Computed values

At the r2SCAN+rVV10 level, K2CrP2S7 [#12] shows an E_form of -0.90 eV/atom.

At the r2SCAN level, AgCrO3F [#12] shows an E_form of -1.55 eV/atom.

At the r2SCAN level, VRuRhPt [Pmmm] shows an E_form of -0.41 eV/atom.

At the r2SCAN+U level, RbMnGaF6 [#149] shows an energy separation between the spin-up and spin-down valence band maxima of 2.95 eV and a fully spin-polarised energy range at the bottom of the conduction band of 0.25 eV.

According to r2SCAN+U, NiMn2(PO4)3 [#5] (remark: elastically unstable) has an elastic stiffness constant C11 of 232 GPa, an elastic stiffness constant C12 of 102 GPa, an elastic stiffness constant C13 of 96.6 GPa, an elastic stiffness constant C22 of 247 GPa, an elastic stiffness constant C23 of 120 GPa and an elastic stiffness constant C33 of 229 GPa.

According to r2SCAN, Na3MnAs2 [#72] has a μ_Mn of 3.85 μB and a μ_As of -0.10 μB.

At the HSE06 level, Y2CoO5 [#62] shows a computed VBM–CBM gap of 0.43 eV.

According to r2SCAN, Rb2ScIO6 [#166] has a shortest I–O bond length of 1.88 angstrom, a shortest Sc–O bond length of 2.09 angstrom and a shortest Rb–O bond length of 2.79 angstrom.

At the r2SCAN level, ordered Ta2.5Nb0.5C2 [#12] shows an electric field gradient Vzz at Nb of -0.90 ×10²¹ V/m², an EFG asymmetry (Nb) of 0.28, a magnitude of CQ(Nb) of 6.93 MHz and a highest NQR transition frequency for Nb of 1.15 MHz.

According to r2SCAN, Y2Pd2Ag [P4/mbm] has a first-neighbor distance r(Pd–Pd) of 2.81 angstrom, a shortest Y–Pd bond length of 2.82 angstrom and a shortest Pd–Ag bond length of 2.99 angstrom.

According to r2SCAN, hexagonal Na3P [P63/mmc] has a P 3p orbital occupancy per atom of 4.8 and a centroid of the occupied P 3p PDOS (E_VBM = 0) of -0.81 eV.

According to r2SCAN, EuLuSi4N7 [#186] has a formation energy relative to the convex hull of 0.0 meV atom⁻¹, a cohesive energy (E_coh) of 6.00 eV/atom and a calculated density of 5.95 g/cm^3.

According to r2SCAN, Ca3In4Al2 [#12] has a L* value of 82, a CIELAB red-green coordinate a* of -1, a b* value of 2 and a C* of 2.

At the r2SCAN+rVV10 level, CsHgBr2 [#121] shows an electron DOS effective mass of 0.36 m_0, a CB effective density of states at room temperature of 5.3e+18 cm⁻³, an energy difference between the first and second conduction bands of 2.87 eV, a hole effective mass of 0.37 m_0, a hole density-of-states effective mass of 0.40 m_0 and an effective DOS Nv (T = 300 K) of 6.5e+18 cm⁻³.

At the r2SCAN+rVV10 level, YSnBi [#63] shows a K0 of 63 GPa.

According to r2SCAN+rVV10, C6H12N2O8S3Zn [#4] has a K0 of 23 GPa.

According to r2SCAN, Mg8PtAu2 [#12] has an imaginary part of the interband dielectric function at 0.5 eV of 86, an imaginary part of the interband dielectric function at 0.75 eV of 42, an imaginary part of the interband dielectric function at 1 eV of 31, an imaginary part of the interband dielectric function at 1.25 eV of 24, an imaginary part of the interband dielectric function at 1.5 eV of 17 and an imaginary part of the interband dielectric function at 2 eV of 19.

At the r2SCAN+rVV10 level, LaBi3 [#139] shows an avg. Bader vol. (La) of 24.2 Å^3 and an avg. Bader vol. (Bi) of 33.4 Å^3.

According to r2SCAN+rVV10, C20H18N2O6 [#2] has a VB1–VB2 splitting of 1.66 eV.

According to r2SCAN, V2FePt2 [C2/m] has a bare intraband plasma frequency ħω_p of 3.74 eV, a minimum unscreened plasma energy over polarizations of 3.49 eV, a position of the lowest plasmon resonance of 12.01 eV, a −Re(ε)/Im(ε) at a wavelength of 633 nm of 0.00, an αs (opaque sample) of 38 % and a visible light transmittance of a 10 nm film of 16 %.

According to r2SCAN, Sc6Co5Ru [Immm] has a Bader partial charge averaged over Sc sites of 1.43 e, a Bader partial charge averaged over Co sites of -1.34 e and a Bader partial charge averaged over Ru sites of -1.87 e.

According to r2SCAN, La2Ir4SnAs3 [#115] has a shortest Ir–As bond length of 2.41 angstrom, a shortest Ir–Sn bond length of 2.61 angstrom and a shortest La–As bond length of 3.23 angstrom.

At the r2SCAN level, Na3PaO4 [Fmmm] shows a bulk/shear modulus ratio of 1.54, a P-wave velocity VP of 4.93 km/s, a transverse sound velocity of 2.91 km/s, an average acoustic velocity of 3.22 km/s, a Debye temperature (ΘD) of 402 K and a κph,min of 1.1 W/m-K.

At the r2SCAN level, Ba2MgIn2 [#12] shows an elastic stiffness constant C11 of 41.9 GPa, an elastic stiffness constant C12 of 18.5 GPa, an elastic stiffness constant C13 of 15.3 GPa, an elastic stiffness constant C22 of 49.7 GPa, an elastic stiffness constant C23 of 11.1 GPa and an elastic stiffness constant C33 of 50.4 GPa.